Computed values

Compound, Symmetry, System, Method, Remark, Result, observed
(010)-oriented Ni2Si surface, Pnma, axes: 5.0 × 3.7 × 7.0 Å, rev-vdW-DF2, not checked against measurements, E_vac − EF 5.14 eV, Ni2Si (Pnma): work function = 4.94 eV
gas-phase reaction HfI3 → HfI2 + I, -, -, a collision-limit estimate on ωB97M-V//PBE0-D3(BJ), not checked against measurements; spin-contaminated, log₁₀ of the upper-bound high-pressure-limit rate coefficient in s⁻¹ at 200 °C -20.8; log₁₀ of the upper-bound high-pressure-limit rate coefficient in s⁻¹ at 300 °C -14.5; log₁₀ of the upper-bound high-pressure-limit rate coefficient in s⁻¹ at 400 °C -10.0, -
amorphous TiO2 surface with an OH density of 4.1 nm⁻², -, "reaction Mo(cht)(CO)3 → Mo(cht)(CO)2* + CO (Mo(cht)(CO)3 = tricarbonyl(cycloheptatriene)molybdenum), in-plane cell area 1.46 nm², pressure of the gas 10 Pa", transition-state theory on r2SCAN+rVV10, this method missed its lab check on sticking probabilities; one patch of a glass that a learned potential made; with estimated vibrations, "Arrhenius activation energy at 250 °C, relative to the adsorbed state 1.58 eV; log10 of the forward prefactor in s⁻¹ at 250 °C, with the adsorbed state as the initial state 12.7; decadic logarithm of the rate coefficient in s⁻¹ for reaction out of the adsorbed state at 250 °C -2.5; log10(k_rev/s⁻¹) at 250 °C 8.4; log10 of the reaction probability at 250 °C -11.4", -
step in which adsorbed IrCl3 and adsorbed Al react to give adsorbed IrCl2 and adsorbed AlCl on Ir(111), -, -, RPBE//rev-vdW-DF2, this method puts whole depositions too far uphill; a bond is so stretched that an adsorbate may be little more than its pieces, reaction energy with each species adsorbed separately -1.73 eV, -
CNH* → NH* + C* on Ru(0001), -, -, RPBE//rev-vdW-DF2, not checked against measurements, reaction energy with each species adsorbed separately -0.79 eV, -
gas-phase dissociative ionization e⁻ + InMe(NHMe) → InMe⁺ + NHMe + 2 e⁻, -, -, B2GP-PLYP-D3(BJ)//ωB97X-D3(BJ), not checked against measurements, thermochemical reaction threshold ΔE(0 K) 8.62 eV, -
"(Zn, V)-codoped w-AlN with Zn on 4.17% and V on 2.08% of cation sites", -, "stress-free, Al45Zn2VN48 SQS supercell, one configuration", r2SCAN meta-GGA, the same calculation in r2SCAN+rVV10 missed its lab check, "εxx^∞ (x ⊥ c) 4.43; extraordinary component of the high-frequency dielectric tensor, E ∥ c 4.69", -
sp²-bonded amorphous BN, -, "one HF molecule, site of lowest insertion energy in one supercell, nearest atom of the unperturbed glass 2.67 Å from its center, tightest contact H–N 1.68 Å, thermal motion neglected", r2SCAN+rVV10, "the glass is a bond-switching model; for the intact gas, which may also react with the glass", total Bader charge of the molecule -0.09 e; molecular bond length 0.974 Å; Δr_max of the host atoms 0.09 Å; distortion energy of the glass matrix 0.06 eV, -
gaseous SF3Cl, -, name: chlorotrifluorosulfur, r2SCAN-D4//ωB97X-D3(BJ), this method's mean absolute error is over its lab check's limit, adiabatic electron affinity (EA_a) 2.53 eV, -
F/Al(100) with 18.9 F atoms nm⁻² adsorbed on the originally clean surface, -, "reaction 1/2 F2(g) → F(surface), 1.27 nm^2 surface supercell", RPBE//r2SCAN+rVV10, "r2SCAN+rVV10 missed its lab check; a rebuilt layer, which a real surface needn't reach", "coverage-averaged reaction energy, 0 → this coverage -4.27 eV; avg. reaction energy, initial coverage 12.6 nm⁻², final coverage as stated -4.38 eV", -
gaseous Sn(SH)2, -, name: bis(sulfanyl)tin, CCSD(T)//ωB97X-D3(BJ), not checked against measurements, IE_v 9.09 eV; adiabatic IP 8.87 eV; VEA 0.85 eV; adiabatic electron affinity (EA_a) 1.16 eV; VDE of the anion 1.51 eV, -
"loss of one H atom from adsorbed SiH2Cl2 to the surface, forming SiHCl2* and H*, on Si-terminated WSi2(112) in the tetragonal phase", -, -, rev-vdW-DF2, -, "TS Si···H distance (bond cleavage) 1.57 Å; imaginary frequency of the transition state (magnitude, rigid slab) 99 cm⁻¹; net Bader charge of the adsorbate at the transition state -0.22 e; ZPE correction to Ea,fwd -0.09 eV", -
an isolated pair of neutral C and Ag atoms, -, "lowest electronic state found, relative to the separate atoms", scalar-relativistic CCSD(T), not checked against measurements, pair interaction energy at an interatomic distance of 1 Å 37.56 eV; pair interaction energy at an interatomic distance of 1.1 Å 22.64 eV; pair interaction energy at an interatomic distance of 1.2 Å 13.42 eV; pair interaction energy at an interatomic distance of 1.3 Å 7.579 eV; pair interaction energy at an interatomic distance of 1.4 Å 3.882 eV; pair interaction energy at an interatomic distance of 1.5 Å 1.535 eV, -
gas-phase reaction [GaI3]2 → 2 GaI3, -, -, ωB97M-V//PBE0-D3(BJ), -, "heat of dissociation at 298 K 71.8 kJ mol⁻¹; free energy change ΔG for the reaction at 298 K, 1 bar 19 kJ mol⁻¹; free energy change ΔG for the reaction at 500 K, 1 bar -21 kJ mol⁻¹; free energy change ΔG for the reaction at 700 K, 1 bar -61 kJ mol⁻¹", -
reaction W((CH3)3CN)(N(CH3)2)2* → W(N(CH3)2)2* + (CH3)3CN* on W(110), -, -, r2SCAN+rVV10//rev-vdW-DF2, the same calculation in rev-vdW-DF2 missed its lab check, Ea from the adsorbed reactant 1.09 eV, -
gas-phase dissociative electron attachment e⁻ + AlMeI2 → AlMeI⁻ + I, -, -, CCSD(T)//ωB97X-D3(BJ), not checked against measurements, thermochemical reaction threshold ΔE(0 K) 1.66 eV, -